{"compound": "BaSr2Ga", "space_group": "P4/mmm", "method": "MACE-MPA-0 (machine-learned potential)", "elastic stiffness c44 [GPa]": 10.64, "ν (Hill average)": 0.251, "v_L (polycrystal) [km/s]": 3.067, "transverse elastic wave velocity in the polycrystal [km/s]": 1.768, "Debye temperature derived from elastic moduli [K]": 166.9}
{"compound": "trigold nitride", "space_group": "Pm-3m", "method": "HSE", "elastic stiffness c44 [GPa]": 15.64, "ν (Hill average)": 0.381, "v_L (polycrystal) [km/s]": 3.367, "transverse elastic wave velocity in the polycrystal [km/s]": 1.476, "Debye temperature derived from elastic moduli [K]": 184.1}
{"compound": "NaAsTe2", "space_group": "R3m", "method": "PET-MAD-S 1.6+D3(BJ) (machine-learned potential)", "elastic stiffness c44 [GPa]": 12.04, "ν (Hill average)": 0.309, "v_L (polycrystal) [km/s]": 3.311, "transverse elastic wave velocity in the polycrystal [km/s]": 1.740, "Debye temperature derived from elastic moduli [K]": 190.3}
{"compound": "NiAlH6", "space_group": "R-3", "method": "PET-OMat-S (machine-learned potential)", "elastic stiffness c44 [GPa]": 39.87, "ν (Hill average)": 0.097, "v_L (polycrystal) [km/s]": 6.011, "transverse elastic wave velocity in the polycrystal [km/s]": 4.015, "Debye temperature derived from elastic moduli [K]": 653.0}